compound & space group & theory & result \\
\hline
La-Y-In compound LaY$_6$In & P4/mmm, #123 & r²SCAN & bulk resistivity times mean free path along the axis where the product is largest 37.2 ×10⁻¹⁶ Ω m²; transport spin polarisation 8 % \\
Ca$_2$AgAuP$_2$ (calcium silver gold phosphide) & P$\bar{6}$m2, #187 & r²SCAN & reflectance at 450 nm 46 %; reflectance at 550 nm 49 %; reflectance at 633 nm 41 %; reflectance at 650 nm 40 % \\